Computed values

[r2SCAN+rVV10] Be2SnSiAs4 [I-4]: theoretical density = 4.73 g/cm^3, E_compound − E_competing phases = 14 meV per atom, atomization energy per atom = 3.79 eV atom⁻¹
[r2SCAN] Cu63Sb [No. 225]: theoretical density = 9.21 g/cm^3, E_compound − E_competing phases = 12 meV per atom, atomization energy per atom = 3.86 eV atom⁻¹, N(EF) = 0.28 per eV per atom
[r2SCAN] Bi5Pt2O12 [No. 12]: theoretical density = 9.78 g/cm^3, atomization energy per atom = 4.04 eV atom⁻¹, N(EF) = 0.29 per eV per atom
[r2SCAN] Au3Zn [No. 221]: theoretical density = 16.36 g/cm^3, E_compound − E_competing phases = 26 meV per atom, atomization energy per atom = 3.06 eV atom⁻¹, N(EF) = 0.30 per eV per atom
[r2SCAN] La4NiSi5O18 [No. 6]: theoretical density = 4.35 g/cm^3, atomization energy per atom = 6.43 eV atom⁻¹
[r2SCAN+rVV10] FeIn8Ga7Sb16 [I-42m]: theoretical density = 5.64 g/cm^3, E_compound − E_competing phases = 55 meV per atom, atomization energy per atom = 3.01 eV atom⁻¹, N(EF) = 0.00 per eV per atom
[r2SCAN] CuGeAsS [No. 29]: theoretical density = 5.03 g/cm^3, E_compound − E_competing phases = 21 meV per atom, atomization energy per atom = 3.64 eV atom⁻¹
[r2SCAN] silver orthosilicate [No. 86]: theoretical density = 6.65 g/cm^3, E_compound − E_competing phases = -9 meV per atom, atomization energy per atom = 4.17 eV atom⁻¹